First-principles data

r2SCAN predicts that Ga2GeSe (space group I-42d, tetragonal) has an electron eff. mass (ab plane) of 0.061 m0 and an electron effective mass me* along the c direction of 0.062 m0. r²SCAN+rVV10 gives RuRbCl6 (space group Cccm, orthorhombic) a me*[010] of 3.2 m0, an electron effective mass me* along the c direction of 3.3 m0 and an electron m* (∥ a) of 36 m0. r2SCAN gives ZrP2S6 (space group P42/m, tetragonal) an electron eff. mass (ab plane) of 0.90 m0 and an electron effective mass me* along the c direction of 0.96 m0. r²SCAN+rVV10 gives Li2KCsTe2 (space group P4mm, tetragonal) an electron eff. mass (ab plane) of 0.32 m0 and an electron effective mass me* along the c direction of 0.27 m0.